Simulation summary

| compound | case | theory | remark | mean length of the C-Ti bonds to the surface [Å] | mean Bader charge of a molecule's largest adsorbed fragment [e] | change in the cell's dipole moment from the uninhibited surface (positive if its positive end points outward) [e Å] |
|---|---|---|---|---|---|---|
| bare TiN(100) | full inhibitor layer of 1-hexene (bound by BuCHCH2 → C6H11* + ½ H2), 1.78 nm² cell, 3.4 molecules per nm² | r2SCAN+rVV10 | its electronic state is in doubt; the full layer is unfavourable at 200 °C and 100 Pa; this layer may not form | 2.41 | -0.55 | -0.64 |